Computed values

Mg₂Ga (space group P4/nmm)
functional: hybrid DFT (HSE06)
density of states within about 0.2 eV of the Fermi level: 0.313 states/eV per atom

V₂Ir₃ (space group I4/mmm)
functional: DFT (PBEsol)
density of states within about 0.2 eV of the Fermi level: 1.478 states/eV per atom

NbVP (space group P6̄2m)
functional: DFT-LDA
density of states within about 0.2 eV of the Fermi level: 0.521 states/eV per atom

FeCu₂Zn₄ (space group I4/mmm)
functional: DFT (r2SCAN)
density of states within about 0.2 eV of the Fermi level: 0.482 states/eV per atom
spin polarisation near the Fermi level: -34.32 %
largest spin moment on one atom: 2.672 μB

Ga₃AsSb₂ (space group P3m1), at 2 GPa
functional: GAM
density of states within about 0.2 eV of the Fermi level: 0.036 states/eV per atom

Pt₃TeS₂Se₃ (space group P3m1)
functional: r2SCAN+rVV10
density of states within about 0.2 eV of the Fermi level: 0.150 states/eV per atom

Y₂GaAlC (space group P4/mmm)
functional: TPSS
density of states within about 0.2 eV of the Fermi level: 0.249 states/eV per atom

Y₂PtAg (space group Fm3̄m)
functional: optPBE-vdW
density of states within about 0.2 eV of the Fermi level: 0.685 states/eV per atom
mean Fermi velocity: 5.161 10⁵ m/s
shear modulus (Hill average): 31.53 GPa
Young's modulus (Hill average): 84.70 GPa
elastic constant C11: 129.6 GPa
elastic constant C12: 70.04 GPa

MnGe₄ (space group Im3̄m)
functional: hybrid DFT (HSE06)
density of states within about 0.2 eV of the Fermi level: 0.334 states/eV per atom
spin polarisation near the Fermi level: 20.18 %
largest spin moment on one atom: 3.651 μB

Sr₄Au₂N (space group I4/mmm)
functional: mTASK
density of states within about 0.2 eV of the Fermi level: 0.388 states/eV per atom

MnPt₈ (space group I4/mmm), +6.75% shear strain between [100] and [001]
functional: vdW-DF-cx
density of states within about 0.2 eV of the Fermi level: 1.205 states/eV per atom
spin polarisation near the Fermi level: 24.22 %
largest spin moment on one atom: 3.715 μB

Sn₂Ge₅C (space group Cmm2)
functional: rSCAN
density of states within about 0.2 eV of the Fermi level: 0.099 states/eV per atom